{"compound": "(100)-oriented Sc5Bi surface", "space_group": "Cmmm", "system": "8.9 Å thin film", "method": "DFT-PBEsol", "D(E) averaged from about 0.2 eV below to about 0.2 eV above EF [states/eV per atom]": 1.841}
{"compound": "(001)-oriented ordered LaP0.2Sb0.8 surface", "space_group": "I4/mmm", "system": "15.9 Å thin film", "method": "DFT-PBEsol", "D(E) averaged from about 0.2 eV below to about 0.2 eV above EF [states/eV per atom]": 0.134}
{"compound": "(110)-oriented Sc2AgGa surface", "space_group": "P4/mmm", "system": "4.7 Å thin film", "method": "SOGGA", "D(E) averaged from about 0.2 eV below to about 0.2 eV above EF [states/eV per atom]": 1.243}
{"compound": "(100)-oriented YZn2Ga2 surface", "space_group": "I4/mmm", "system": "8.1 Å thin film", "method": "r2SCAN+D3(BJ)-ATM", "D(E) averaged from about 0.2 eV below to about 0.2 eV above EF [states/eV per atom]": 0.361}
{"compound": "SrLa2", "system": "(110)-oriented film, roughly 8 Å in thickness, outermost Sr sites occupied by Eu", "method": "LDA+U+SOC", "D(E) averaged from about 0.2 eV below to about 0.2 eV above EF [states/eV per atom]": 1.649, "largest local spin magnetic moment μ_spin [Bohr magnetons]": 6.787, "largest absolute orbital contribution to an atom's magnetic moment [Bohr magnetons]": 0.010}
{"compound": "Ir2Ni", "space_group": "Immm", "method": "DFT-r2SCAN", "D(E) averaged from about 0.2 eV below to about 0.2 eV above EF [states/eV per atom]": 1.053, "average Fermi velocity [10⁵ m/s]": 3.809}
{"compound": "WRhPt", "space_group": "Imm2", "method": "TM", "D(E) averaged from about 0.2 eV below to about 0.2 eV above EF [states/eV per atom]": 0.580, "average Fermi velocity [10⁵ m/s]": 5.750}
{"compound": "(10-11)-oriented beta-polonium surface", "system": "13.1 Å thin film", "method": "PBEsol+SOC", "D(E) averaged from about 0.2 eV below to about 0.2 eV above EF [states/eV per atom]": 0.469}
{"compound": "Ta4Mo", "system": "(001)-oriented film, roughly 8 Å in thickness, a {100} face of the cubic parent, outermost tantalum substituted with zirconium", "method": "DFT-HSE06", "D(E) averaged from about 0.2 eV below to about 0.2 eV above EF [states/eV per atom]": 0.775, "spin polarization near the Fermi level [%]": 17.02, "largest local spin magnetic moment μ_spin [Bohr magnetons]": 0.166}
{"compound": "(10-10)-oriented HfPdSi surface", "space_group": "P-62m", "system": "7.6 Å thin film", "method": "rev-vdW-DF2", "D(E) averaged from about 0.2 eV below to about 0.2 eV above EF [states/eV per atom]": 0.493}
{"compound": "Hf2Zr2S5Te3", "space_group": "Pm", "system": "freestanding sheet, 2 monolayers", "method": "rVV10", "D(E) averaged from about 0.2 eV below to about 0.2 eV above EF [states/eV per atom]": 0.117}
{"compound": "ZrTiSn", "system": "(001) film, about 8 Å thick (on the ordered crystal's own axes)", "method": "WC", "D(E) averaged from about 0.2 eV below to about 0.2 eV above EF [states/eV per atom]": 1.316, "spin polarization near the Fermi level [%]": -14.08, "largest local spin magnetic moment μ_spin [Bohr magnetons]": 0.427}